Compound	Space group	Case	Theory	Remark	Result
rhombohedral HgCdSTe	R3m	neutral vacancy on the Te sublattice (V_Te) (next to 3 Cd and 1 Hg), 32-atom simulation cell	r²SCAN0	-	calculated largest energy gap near the Fermi level 1.214 eV; calculated HOMO-LUMO energy gap ΔE_HL 1.214 eV
RhCoCuAl3	Amm2	-	PET-OMat-S (machine-learned potential)	without LO-TO splitting	highest optical phonon frequency at Γ 344 cm^-1
hexagonal SnTi2	P6_3/mmc	-	PBEsol+DMFT	-	calculated energy gap 0.0 eV
Ga3As2Sb	P31m	Te substituting for As (site 2 of 2), 1 in 12	AM05	doubtful: it includes the strain energy of another functional's geometry	substitution energy E_sub 0.5 eV
tetragonal strontium hafnium oxide	-	Sr-site Ru (Ru_Sr), 1 in every 6 substituted	DFT (r2SCAN)	-	calculated HOMO-LUMO energy gap ΔE_HL 0.921 eV
hexagonal AlY6Te2	P-62m	(10-10) facet, 14.2 Å slab	hybrid DFT (HSE06)	-	density of states within about 0.2 eV of the Fermi energy 0.739 states/eV per atom
trigonal CoOsBaO6	P312	(11-20) facet, 7.6 Å slab	DFT-PBEsol	doubtful	valence band maximum below the vacuum level 5.7 eV
monoclinic HfCu2Mg2SiO8	C2/m	-	MACE-MPA-0 (machine-learned potential)	-	incompressibility 139 GPa
Ga4Te3S	P-3m1	Cd substituting for Ga (site 2 of 4), 1 in 24	SG4	doubtful: it includes the strain energy of another functional's geometry	substitution energy E_sub 0.9 eV
Sn3GeSi6	Cm	neutral Si vacancy (site 4 of 6), 30-atom cell, from the pure elements	SCAN+rVV10	doubtful: it includes the strain energy of another functional's geometry	formation energy 1.7 eV
orthorhombic CoYbCsS3	Cmcm	-	hybrid DFT (HSE06)	-	density of states within about 0.4 eV of the Fermi energy 0.027 states/eV per atom; spin polarisation near the Fermi level -33.04 %; largest local magnetic moment (spin contribution) 2.294 μ_B
orthorhombic NiCrGe	Cmcm	neutral Ni on the Cr site (Ni_Cr), 24-site supercell, all Δμ = 0 relative to the elemental phases	DFT (r2SCAN)	doubtful	formation energy 0.0 eV
tetragonal VNa2KSe4	I-42m	(100) facet, 7.5 Å slab	hybrid DFT (HSE06)	-	average distance from each atom to its closest neighbor 2.542 Å; geometric slab thickness excluding atomic radii 6.729 Å; shortest interatomic distance 2.223 Å
RuRhCoAl	P3m1	(11-20) surface, 6.8 Å film	PET-OMat-S (machine-learned potential)	-	γ_surf 2.1 J/m2
tetragonal Ir3Ru	I4/mmm	Ir-site Pt (Pt_Ir) (site 2 of 2), 1 in every 24 substituted	hybrid DFT (HSE06)	doubtful	substitution energy E_sub 0.4 eV
TiMo2W3PtAl	P1	-	hybrid DFT (HSE06)	-	incompressibility 260 GPa
tetragonal Be4SeTe3	P-4m2	Se-site P (P_Se), 1 in every 8 substituted	AM05	-	calculated largest energy gap near the Fermi level 1.853 eV; calculated HOMO-LUMO energy gap ΔE_HL 0.000 eV
rhombohedral Zn2Au4YMg	R-3m	(11-20) facet, 4.5 Å slab	DFT (r2SCAN)	-	average distance from each atom to its closest neighbor 2.718 Å; geometric slab thickness excluding atomic radii 2.461 Å; shortest interatomic distance 2.697 Å
tetragonal SnCu4Sr2Ge3	P-4m2	neutral vacancy on the Sn sublattice (V_Sn), 40-atom simulation cell	hybrid DFT (HSE06)	-	density of states within about 0.4 eV of the Fermi energy 0.358 states/eV per atom
Nb5Ge3	P63/mcm	neutral O interstitial, 32-atom cell	DFT (r2SCAN)	-	maximum host-atom displacement Δr_max 0.077 Å
LuCuO3	R-3c	-	DFT (r2SCAN)	-	density of states within about 0.4 eV of the Fermi energy 0.259 states/eV per atom
tetragonal InPt2U2	P4/mbm	(100) facet, 3.8 Å slab	hybrid DFT (HSE06)	not the ground state; doubtful: it includes the strain energy of another functional's geometry	γ_surf 1.6 J/m2
Ta2Te3	-	sheet	TM	doubtful	density of states within about 0.4 eV of the Fermi energy 0.374 states/eV per atom
triclinic H4CdCN2OCl2	P-1	Cl-site Br (Br_Cl) (2-fold site), 1 in every 8 substituted	N12	doubtful: it includes the strain energy of another functional's geometry	substitution energy E_sub 0.4 eV
fluorite-type nickel disilicide	-	Si-site Cu (Cu_Si), 1 in every 32 substituted	DFT (LDA)	doubtful: it includes the strain energy of another functional's geometry	substitution energy E_sub -0.6 eV
orthorhombic In2BaS2Se2	Cccm	S-site As (As_S), 1 in every 8 substituted	hybrid DFT (HSE06)	-	lattice constant a 6.739 Å; b-axis lattice constant 11.36 Å; lattice constant c 11.22 Å; average distance from the dopant site to its 2 nearest neighbors 2.631 Å; ΔV_atom/V_atom 0.728 %
tetragonal Al5Pd4Mn	P4/mmm	(101) facet, 11.8 Å slab	PBEsol+DMFT	-	largest screened d-shell local moment in the paramagnetic phase 2.889 μ_B; largest instantaneous d-shell magnetic moment 3.175 μ_B
hexagonal Pd2Co3	P-6m2	-	PBEsol+DMFT	-	largest screened d-shell local moment in the paramagnetic phase 1.732 μ_B; largest instantaneous d-shell magnetic moment 1.958 μ_B
rhombohedral vanadium(IV) telluride	R3m	isolated sheet, 1-layer-thick film	r²SCAN+D3(BJ)	-	magnetization M 0.3 Bohr magnetons per atom
beta-lutetium disilicate	-	Si-site Re (Re_Si), 1 in every 6 substituted	hybrid DFT (HSE06)	doubtful: two programs disagree under PBEsol	substitution energy E_sub 7.3 eV
rhombohedral Mo2V3	R-3m	-	DFT (r2SCAN)	-	cell volume per atom 14 Å³ per atom
InBi	P4/nmm	P substituting for Bi, 1 in 16	DFT (r2SCAN)	doubtful: it relaxed to a cell whose proportions differ from the given one's by over 8%	density of states within about 0.4 eV of the Fermi energy 0.298 states/eV per atom